Simulation summary

compound & symmetry & functional & density ρ [g cm⁻³] & energy above the lowest-energy combination of other phases [meV atom⁻¹] & E_coh per atom [eV/atom] & N(EF) [per eV per atom] \\
\hline
TiPdPb & I-4c2 & r2SCAN & 10.02 & 100 & 4.15 & 0.41 \\